| Compound | System | Method | Result |
|---|---|---|---|
| monocation [HfCl3(H2O)4]⁺ in water solution | pentagonal bipyramid, 2S+1 = 1 | ωB97M-V/SMD//B3LYP-D4 with no outer waters | IAO net charge q(Hf) 1.42 e; IAO charge per coordinated Cl (avg.) -0.46 e; mean IAO charge of the aqua ligands 0.24 e; net atomic charge of the most positive H from IAO population analysis 0.454 e |
| [Hf(C7H4O3)(OH)4]²⁻ anion in water | octahedral, singlet, ligand bound by 1 carboxyl O and 1 phenolic O; ligand, in any protonation state: salicylate | ωB97M-V/SMD//B3LYP-D4 with no outer waters | IAO net charge q(Hf) 1.64 e; intrinsic atomic orbital charge on the salicylate ligand -1.38 e; average IAO charge per hydroxide ligand -0.57 e; net atomic charge of the most positive H from IAO population analysis 0.384 e |
| aqueous [Hf(C6H5O7)(H2O)5]⁺ | square antiprismatic, singlet, ligand bound by 1 alcohol O and 2 carboxyl O, protonated at carboxyl O; ligand, in any protonation state: citrate | ωB97M-V/SMD//B3LYP-D4 with no outer waters | IAO net charge q(Hf) 1.77 e; intrinsic atomic orbital charge on the citrate ligand -1.85 e; mean IAO charge of the aqua ligands 0.22 e; net atomic charge of the most positive H from IAO population analysis 0.449 e |